DFT results

| Crystal | Symmetry | Case | Functional | Exfoliation energy in HSE06 without a dispersion term [meV/Å²] |
|---|---|---|---|---|
| BiO2H2F | Pmmn | scheme: MBD-FI, parts: layers | HSE06 without dispersion (on r²SCAN+D4's structures) | 17.6 |
| ScAl$_{2}$Se$_{4}$ | P$\bar{3}$m1, trigonal | scheme: MBD-FI, parts: layers | HSE06 without dispersion (on r²SCAN+rVV10's structures) | -1.0 |